Simulation summary

With r2SCAN meta-GGA, we obtain for Zr2Co [Cmcm] a 400–700 nm absorption cross section per volume of a sphere in water in the small-particle limit of 12 μm²/μm³ and a 700–1350 nm absorption cross section per volume of a sphere in water in the small-particle limit of 4.3 μm²/μm³.

Calculations on TiIrSn [Pnma] with r2SCAN meta-GGA yield a 400–700 nm absorption cross section per volume of a sphere in water in the small-particle limit of 11 μm²/μm³ and a 700–1350 nm absorption cross section per volume of a sphere in water in the small-particle limit of 3.9 μm²/μm³.

With r2SCAN meta-GGA, we obtain for Ag3Ga7 [C2/m] a 400–700 nm absorption cross section per volume of a sphere in water in the small-particle limit of 5.9 μm²/μm³ and a 700–1350 nm absorption cross section per volume of a sphere in water in the small-particle limit of 1.6 μm²/μm³.

With r2SCAN+rVV10, we obtain for Sr2Au2BiP [P-6m2] a 400–700 nm absorption cross section per volume of a sphere in water in the small-particle limit of 12 μm²/μm³ and a 700–1350 nm absorption cross section per volume of a sphere in water in the small-particle limit of 2.7 μm²/μm³.